At the HSE06+D3 level, ZnCdBaSb2 [Pnma] shows a net magnetic moment of 0.0 μB per atom.

According to HSE06, CdO [F-43m] has a net magnetic moment of 0.0 μB per atom.

According to r²SCAN+U, MoNbCa2O6 [P2_1/c] has a net magnetic moment of 0.0 μB per atom.

At the HSE06 level, La3Cu3BiSb3 [R3c] shows a net magnetic moment of 0.0 μB per atom.

At the r²SCAN level, Zn2SnAs2Se [I-4m2] shows a net magnetic moment of 0.0 μB per atom.

At the r²SCAN+rVV10 level, simple cubic Bi shows a net magnetic moment of 0.0 μB per atom.

At the r²SCAN level, PdAu3H [P4/nmm] shows a net magnetic moment of 0.0 μB per atom.

According to r²SCAN, IrLuSi3 [I4mm] has a net magnetic moment of 0.0 μB per atom.

At the r²SCAN level, BeSb2 [P4_12_12] shows a net magnetic moment of 0.0 μB per atom.

At the rev-vdW-DF2 level, PdGeS3 [C2/m] shows a net magnetic moment of 0.0 μB per atom.

At the vdW-DF3-opt2 level, RuTa2KTe3 [P2_1/m] shows a net magnetic moment of 0.0 μB per atom.

At the r²SCAN+rVV10 level, HgTe3 [C2] shows a net magnetic moment of 0.0 μB per atom.

According to r²SCAN, PbRh3Ge2 [P6/mmm] has a net magnetic moment of 0.0 μB per atom.

At the r²SCAN+rVV10 level, SbP [Pnma] shows a net magnetic moment of 0.0 μB per atom.

At the r²SCAN+U level, Ni2NaO4 [P2/m] (remark: the magnetic order is undecided) shows a net magnetic moment of 0.1 μB per atom.

At the r²SCAN+rVV10 level, orthorhombic perovskite CaTlCl3 shows a net magnetic moment of 0.0 μB per atom.